| Compound | Case | Functional | Remark | Result |
|---|---|---|---|---|
| (0001) surface of cobalt with all fcc hollow sites occupied by hydrogen atoms | reaction aniline → C6H6N* + H* (by C-H scission), surface cell area 0.84 nm² | optB88-vdW//r2SCAN+rVV10 | r2SCAN+rVV10 missed its lab check on barriers | barrier height measured from the adsorbed state 2.53 eV; apparent activation energy relative to the separated reactants 1.75 eV |
| clean Si(001)-2x1, one subsurface Sb just under the site | reaction AsH3(g) → AsH2* + H* (dissociative adsorption) at the two atoms of one dimer (bare Si and bare Si), 2.36 nm² supercell | rev-vdW-DF2//r2SCAN+rVV10 | r2SCAN+rVV10 missed its lab check on barriers; its electronic state is in doubt | ΔE‡ (from the adsorbed state) 0.66 eV; TS energy vs. separated reactants -0.19 eV; E<sub>a</sub>,rev 1.86 eV |
| otherwise hydrogen-terminated Si(001) 2x1 surface whose outermost substrate layer is Ge | reaction SiHCl* → Si* + HCl(g) (elimination from an adsorbed fragment; the group's Cl leaves with one of its own H atoms) bridging the two atoms of one dimer (Ge and Ge), 2.36 nm² supercell | HSE06-D3(BJ)//r2SCAN+rVV10 with a CCSD(T) cluster correction | not checked against measurements | forward activation energy 2.79 eV; E<sub>b</sub>,rev referenced to the adsorbed products 0.68 eV |
| unpassivated Ge(111)-2×2 surface with germanium adatoms | reaction AsH3(g) → AsH2* + H* (dissociative adsorption; AsH2 goes to the Ge adatom and H to the Ge rest atom) at an adatom and the nearest rest atom (bare Ge and bare Ge), 1.66 nm² supercell | RPBE//r2SCAN+rVV10 | r2SCAN+rVV10 missed its lab check on barriers | ΔE‡ (from the adsorbed state) 0.42 eV; TS energy vs. separated reactants 0.55 eV; E<sub>a</sub>,rev 1.17 eV; effective energy barrier (largest climb from any state to any later state on the path) 0.55 eV |
| wurtzite CoO(0001) with 5.7 bridging OH per nm² (a model of cobalt's native oxide) | reaction C6H6N* + H* → aniline at a full inhibitor layer of aniline (bound by aniline + OH* → C6H6N* + H2O; 3.6 per nm²), 1.40 nm² cell | optB88-vdW//r2SCAN+rVV10 | r2SCAN+rVV10 missed its lab check on layers' densities and losses; a lower path may exist; this method nearly closes the oxide's gap | barrier height 0.79 eV |
| H-terminated Si(100)-(2×1), one H per dimer atom | etch step (*Si)SiH3 + H(g) → *Si• + SiH4(g) (H• breaking the last Si-Si back bond; once the site has reacted with 2 H2), 1.18 nm² supercell | r2SCAN+rVV10 | this method missed its lab check on barriers; no saddle was found; semilocal DFT tends to lower or remove radicals' barriers | forward activation energy, relative to the initial state (IS) 0.00 eV; effective barrier including desorption, defined as the largest rise from any state to a later state 0.25 eV |
| a-SiN:H with 20 at.% H (Si<sub>44</sub>N<sub>62</sub>H<sub>26</sub> model) | reaction Si-N + H2O → Si-OH + H-N of one molecule with one Si-N bond, one site picked for a low TS, d(Si–N) = 1.74 Å, CN(attacked Si) = 4 N, CN(leaving N) = 1 H + 2 Si, angles to the bond at N = 115°, 124° | r2SCAN on r2SCAN+rVV10 geometries | barely checked against measurements; the glass is a bond-switching model; probably about 0.2 eV too low, to judge by coupled cluster on molecules; next to no barrier is left with zero-point energy; the attacked bond doesn't fully break | activation barrier ΔE‡ referenced to the molecule's most stable precursor state at the bond 0.07 eV |
| (0001)-oriented α-quartz (SiO<sub>2</sub>) with 9.7 × 10¹⁴ geminal surface hydroxyls per cm² | etch step (*O)2SiCl2 + Cl2(g) → (*O)SiCl3 + *OCl (Cl2 breaking the Si-O back bond), cell area 1.44 nm² | HSE06-D3(BJ)//r2SCAN+rVV10 | r2SCAN+rVV10 missed its lab check on barriers; a lower path may exist | barrier height ΔE‡ above the adsorbed pre-reaction complex 2.89 eV; E<sub>TS</sub> (relative to separated reactants) 2.63 eV; E<sub>a</sub>,rev 0.41 eV; overall reaction barrier, taken as the greatest climb from any state to one after it 2.89 eV |
| 4H-SiC(0001), with one OH on each top Si atom | reaction O-H* + MoO2Cl2 → O-MoO2Cl* + HCl (first ligand exchange), 0.98 nm² supercell | HSE06-D3(BJ)//r2SCAN+rVV10 with a ωB97M-V cluster correction | r2SCAN+rVV10 missed its lab check on barriers; a higher saddle may lie on the way; on the hexagonally stacked one of this polytype's two terraces | ΔE‡ (from the adsorbed state) 0.74 eV; TS energy vs. separated reactants 0.24 eV; E<sub>b</sub>,rev referenced to the adsorbed products 1.11 eV; energetic span of the reaction path, desorption included (largest rise from any state to a later one) 0.74 eV |
| hydroxylated monoclinic HfO<sub>2</sub>(-111) surface with terminal and bridging OH densities of 2.3 and 2.3 nm⁻², respectively | reaction O-H* + ZnEt2 → O-ZnEt* + C2H6 (first ligand exchange), 1.31 nm² supercell | RPBE//r2SCAN+rVV10 | r2SCAN+rVV10 missed its lab check on barriers; a higher saddle may lie on the way | ΔE‡ (from the adsorbed state) 0.65 eV; TS energy vs. separated reactants 1.17 eV; E<sub>b</sub>,rev referenced to the adsorbed products 1.52 eV; energetic span of the reaction path, desorption included (largest rise from any state to a later one) 1.17 eV |
| hydroxylated (0001) surface of wurtzite-type ZnO, bearing 5.6 bridging OH groups per square nanometre | reaction O-H* + SnMe4 → O-SnMe3* + CH4 (first ligand exchange), 1.08 nm² supercell | r2SCAN+rVV10 | this method missed its lab check on barriers; the polar slab has an unscreened field | ΔE‡ (from the adsorbed state) 0.61 eV; TS energy vs. separated reactants -0.04 eV; E<sub>b</sub>,rev referenced to the adsorbed products 1.23 eV; energetic span of the reaction path, desorption included (largest rise from any state to a later one) 0.61 eV |
| β-Si<sub>3</sub>N<sub>4</sub>(0001) bearing 6.0 NH<sub>2</sub> groups and 6.0 NH groups per nm² | reaction N-Hf(NMe2)3* + N2H4 → N-Hf(NMe2)2(NHNH2)* + HNMe2 (co-reactant's ligand exchange; following N-H* + Hf(NMe2)4 → N-Hf(NMe2)3* + HNMe2; the grafted Hf is bonded to one NH and one NH2 of the surface), 1.50 nm² supercell | rev-vdW-DF2//r2SCAN+rVV10 | r2SCAN+rVV10 missed its lab check on barriers; a higher saddle may lie on the way | ΔE‡ (from the adsorbed state) 1.13 eV; TS energy vs. separated reactants 0.29 eV; E<sub>b</sub>,rev referenced to the adsorbed products 0.86 eV |
| otherwise bare GaN(10-10) | reaction NH3(g) + H* → NH2* + H2(g) (exchange with a surface group; the molecule's H atom bonds to the surface group's H atom, and the rest of the molecule stays on the surface) at a surface Ga atom, 1.32 nm² supercell | ωB97M-V//r2SCAN+rVV10 | not checked against measurements | ΔE‡ (from the adsorbed state) 1.90 eV; TS energy vs. separated reactants 0.20 eV; E<sub>b</sub>,rev referenced to the adsorbed products 0.55 eV |
| clean Cu(111) | reaction [C4H9O3P]H* + RuO4 → [C4H9O3P]ORuO2(OH)* at a full inhibitor layer of butylphosphonic acid (bound by BuPO3H2 → PC4H10O3* + ½ H2; 5.4 per nm²), surface cell area 1.48 nm² | optB88-vdW//r2SCAN+rVV10 | not checked against measurements; the adsorbed precursor is ionized, so this holds only at about one per cell | barrier height measured from the adsorbed state 1.13 eV |
| Re(0001) bearing 1.0 terrace O per nm² | etch step *ReO + *O → ReO2(g) (the Re is an adatom, and takes O from the terrace), 1.05 nm² supercell | r2SCAN+rVV10 | not checked against measurements | barrier height 0.71 eV; reverse barrier height referenced to the adsorbed products 0.35 eV |
| clean alpha-Al<sub>2</sub>O<sub>3</sub> (0001) | etch step Br2(g) → Br (on 1 Al) + Br (on 1 O) (Br2 breaking its Br-Br bond), cell area 1.37 nm² | RPBE//r2SCAN+rVV10 | not checked against measurements | barrier height ΔE‡ above the adsorbed pre-reaction complex 0.62 eV; E<sub>TS</sub> (relative to separated reactants) 0.34 eV; reverse barrier (from the adsorbed state) 0.47 eV |
| amorphous SiBCN with 8% H (modelled as Si28B24N54C8H10) | reaction B-C + H2 → B-H + H-C of one molecule with one B-C bond, at the bond with the lowest transition state found | PBE0-D3(BJ) on r2SCAN+rVV10 geometries | barely checked against measurements; the glass is a bond-switching model; this glass's gap and easiest reactions may be those of defects; probably about 0.2 eV too low, to judge by coupled cluster on molecules | activation barrier ΔE‡ referenced to the molecule's most stable precursor state at the bond 0.47 eV |
| amorphous InGaZnO<sub>4</sub> with 6.9 OH/nm² | reaction O-W(NtBu)2(NMe2)* + H2O → O-W(NtBu)2(OH)* + HNMe2 (co-reactant's ligand exchange; following O-H* + W(NtBu)2(NMe2)2 → O-W(NtBu)2(NMe2)* + HNMe2; the grafted W is bonded to one O and one OH of the surface), 1.16 nm² supercell | ωB97M-V//r2SCAN+rVV10 | r2SCAN+rVV10 missed its lab check on barriers; a higher saddle may lie on the way; one patch of a glass that a learned potential made | ΔE‡ (from the adsorbed state) 1.20 eV; TS energy vs. separated reactants 0.26 eV; E<sub>b</sub>,rev referenced to the adsorbed products 0.75 eV |
| clean W(110) | reaction [C4H9O3P]H* + HfCp2Me2 → [C4H9O3P]Hf(C5H5)2Me* + CH4 (HfCp2Me2 = bis(cyclopentadienyl)dimethylhafnium) at a full inhibitor layer of butylphosphonic acid (bound by BuPO3H2 → PC4H10O3* + ½ H2; 5.4 per nm²), less one molecule per cell,, surface cell area 1.48 nm² | rev-vdW-DF2//r2SCAN+rVV10 | not checked against measurements; its electronic state is in doubt; the reference layer relaxed to a lower form | barrier height measured from the adsorbed state 2.16 eV |
| YF3(010) | ligand transfer F* + Al(CH3)3 → CH3* + AlF(CH3)2, which hands CH3 to a top Y atom (originally bonded to 8 F), 1.66 nm² cell | ωB97M-V//r2SCAN+rVV10 | r2SCAN+rVV10 missed its lab check on barriers; a higher saddle may lie on the way; a lower path may exist; the saddle may be that of another motion | barrier height measured from the adsorbed state 1.18 eV; E<sub>TS</sub> relative to the separated reactants -0.02 eV; reverse barrier height referenced to the adsorbed products 1.05 eV; effective barrier including desorption, defined as the largest rise from any state to a later state 2.00 eV |
| amorphous Ta2O5 with 4.7 OH per nm² | reaction C4H10O3P* + H2 → BuPO3H2 + H* at a full inhibitor layer of butylphosphonic acid (bound by BuPO3H2 + OH* → PC4H10O3* + H2O; 4.7 per nm²), 1.27 nm² cell | optB88-vdW//r2SCAN+rVV10 | r2SCAN+rVV10 missed its lab check on layers' densities and losses; one patch of a glass that a learned potential made; the reference surface relaxed to a lower form; the slab has a lower form | barrier height measured from the adsorbed state 0.90 eV; apparent activation energy relative to the separated reactants 0.70 eV; reaction energy before product desorption, relative to the separated reactants 0.66 eV; reaction energy including product desorption, relative to the separated reactants 2.78 eV; energy of desorption of the volatile product 2.12 eV |
| clean Si(001)-(2×1) under −1.5% biaxial strain | reaction P (second layer) + Si (top layer) → P (top layer) + Si (second layer) (direct exchange between the top two layers; the two bonded atoms swap places directly, with no adatom or vacancy to help), 2.29 nm² supercell | r2SCAN+rVV10 | not checked against measurements; a higher saddle may lie on the way; its electronic state is in doubt | forward activation energy 1.31 eV; E<sub>a</sub>,rev 2.05 eV; effective energy barrier (largest climb from any state to any later state on the path) 1.31 eV |
| bare MgO(100) | ligand transfer O* + SOCl2 → O-SOCl* + Cl*, which hands Cl to a top Mg atom (originally bonded to 5 O), 1.41 nm² cell | r2SCAN+rVV10 | not checked against measurements; a lower path may exist; its electronic state is in doubt; the ligand ends on another atom; the saddle may be that of another motion | barrier height measured from the adsorbed state 0.91 eV; E<sub>TS</sub> relative to the separated reactants 0.07 eV; reverse barrier (from the adsorbed state) 1.95 eV; overall activation barrier (maximum energy increase from any state to a subsequent one) 0.91 eV |
| low-k organosilicate glass (SiCOH) with a 2:3 CH3:Si ratio (Si<sub>27</sub>C<sub>18</sub>O<sub>45</sub>H<sub>54</sub> supercell) | reaction Si-O + CH3OH → Si-OCH3 + H-O of one molecule with one Si-O bond, at the bond with the lowest-energy activated complex found | PBE0-D3(BJ) on r2SCAN+rVV10 geometries | barely checked against measurements; the glass is a bond-switching model; probably about 0.2 eV too low, to judge by coupled cluster on molecules | activation barrier ΔE‡ referenced to the molecule's most stable precursor state at the bond 1.30 eV |